Calculated properties

r2SCAN gives an O atom (bonded to 3 Ga; 3.17 Å from the defect) at an O vacancy (charge +2; the missing O was bonded to 1 In and 2 Ga; nearest metals In at 2.3 Å, Ga at 2.5 Å, Ga at 2.9 Å, Ga at 3.1 Å and Ga at 3.3 Å) in amorphous In-Ga oxide (In:Ga = 1:5) (remark: not checked against measurements; a learned potential made the glass; includes a lasting rearrangement of the glass; without the cell's charged background, about 0.2 eV higher per unit of positive charge; with the core hole its sign may differ) a ΔE$_{B}$(O 1s, initial state) with respect to the pristine-film O average of 0.22 eV and a change in the atom's initial-state O 1s binding energy on introducing the defect of 0.03 eV. r2SCAN predicts that an O atom (bonded to 4 Zn; 2.84 Å from the defect) at an O vacancy with one H 2.8 Å away (charge -1; as H on metal; the missing O was bonded to 1 Ga and 2 Zn; the metals nearest to the vacant site are Zn at 1.5 Å, Ga at 1.6 Å, Zn at 1.9 Å, Zn at 3.2 Å and Zn at 3.5 Å) in amorphous Ga-Zn oxide (Ga:Zn = 1:5) (remark: not checked against measurements; a learned potential made the glass; metals trap two of the electrons, and in HSE06 such forms are almost never as stable as charge +1; without the cell's charged background, about 0.2 eV higher per unit of positive charge; with the core hole its sign may differ) has a ΔE$_{B}$(O 1s, initial state) with respect to the pristine-film O average of -0.12 eV and a change in the atom's initial-state O 1s binding energy on introducing the defect of 0.12 eV. r2SCAN predicts that an O atom (bonded to 2 In and 2 Zn; 3.27 Å from the defect) at interstitial H (charge -1; as a hydroxyl; nearest metals Zn at 2.6 Å, In at 2.7 Å, Ga at 2.8 Å, Zn at 2.8 Å and In at 2.8 Å) in amorphous mixed oxide of indium, gallium and zinc in the atomic proportions 5:1:6 (remark: not checked against measurements; a learned potential made the glass; it may ionize in a larger cell; metals trap two of the electrons, and in HSE06 such forms are almost never as stable as charge +1; without the cell's charged background, about 0.2 eV higher per unit of positive charge; with the core hole its sign may differ) has a ΔE$_{B}$(O 1s, initial state) with respect to the pristine-film O average of -0.34 eV and a change in the atom's initial-state O 1s binding energy on introducing the defect of 0.01 eV. r2SCAN predicts that an O atom (bonded to 2 In and 1 Ga; 3.84 Å from the defect) at an O vacancy (charge +2; the missing O was bonded to 2 In and 1 Ga; nearest metals Ga at 2.3 Å, In at 2.5 Å, In at 2.6 Å, Zn at 2.9 Å and In at 3.1 Å) in amorphous mixed oxide of indium, gallium and zinc in the atomic proportions 3:2:1 (remark: not checked against measurements; a learned potential made the glass; without the cell's charged background, about 0.2 eV higher per unit of positive charge; with the core hole its sign may differ) has a ΔE$_{B}$(O 1s, initial state) with respect to the pristine-film O average of 0.07 eV and a change in the atom's initial-state O 1s binding energy on introducing the defect of -0.01 eV. r2SCAN predicts that an O atom (bonded to 1 In, 2 Ga and 1 Zn; 3.72 Å from the defect) at interstitial H (charge +1; as a hydroxyl; nearest metals Zn at 2.3 Å, Zn at 2.5 Å, In at 2.6 Å, In at 2.8 Å and In at 2.8 Å) in amorphous mixed oxide of indium, gallium and zinc in the atomic proportions 3:1:1 (remark: not checked against measurements; a learned potential made the glass; includes a lasting rearrangement of the glass; without the cell's charged background, about 0.2 eV higher per unit of positive charge; with the core hole its sign may differ) has a ΔE$_{B}$(O 1s, initial state) with respect to the pristine-film O average of 0.56 eV and a change in the atom's initial-state O 1s binding energy on introducing the defect of 0.15 eV. r2SCAN gives an O atom (bonded to 1 Ga and 3 Zn; 2.47 Å from the defect) at an O vacancy holding two H (charge +2; as one H on metal and a hydroxyl; the missing O was bonded to 2 In and 2 Zn; nearest metals In at 1.9 Å, Zn at 2.1 Å, Zn at 2.2 Å, Ga at 3.1 Å and In at 3.2 Å) in amorphous mixed oxide of indium, gallium and zinc in the atomic proportions 1:1:4 (remark: not checked against measurements; a learned potential made the glass; without the cell's charged background, about 0.2 eV higher per unit of positive charge; with the core hole its sign may differ) a ΔE$_{B}$(O 1s, initial state) with respect to the pristine-film O average of 0.58 eV and a change in the atom's initial-state O 1s binding energy on introducing the defect of 0.65 eV. r2SCAN predicts that an O atom (bonded to 1 In and 2 Ga; 2.84 Å from the defect) at interstitial H (charge +1; as a hydroxyl; nearest metals In at 2.7 Å, In at 2.8 Å, In at 3.0 Å, Ga at 3.2 Å and Ga at 3.3 Å) in reduced-density amorphous InGaZnO$_{4}$ (ρ = 5.53 g cm⁻³) (remark: not checked against measurements; a learned potential made the glass; includes a lasting rearrangement of the glass; without the cell's charged background, about 0.2 eV higher per unit of positive charge; with the core hole its sign may differ) has a ΔE$_{B}$(O 1s, initial state) with respect to the pristine-film O average of 0.26 eV and a change in the atom's initial-state O 1s binding energy on introducing the defect of 0.10 eV. r2SCAN predicts that an O atom (bonded to 1 In and 3 Zn; 2.72 Å from the defect) at an O vacancy holding one H (charge -1; as H on metal; the missing O was bonded to 2 In and 2 Zn; nearest metals Zn at 1.8 Å, Zn at 2.0 Å, In at 2.3 Å, In at 2.7 Å and Zn at 3.4 Å) in amorphous ternary oxide containing indium and zinc in a mole ratio of 1 to 5 (remark: not checked against measurements; a learned potential made the glass; it may ionize in a larger cell; metals trap two of the electrons, and in HSE06 such forms are almost never as stable as charge +1; without the cell's charged background, about 0.2 eV higher per unit of positive charge; with the core hole its sign may differ) has a ΔE$_{B}$(O 1s, initial state) with respect to the pristine-film O average of 0.35 eV and a change in the atom's initial-state O 1s binding energy on introducing the defect of 0.03 eV.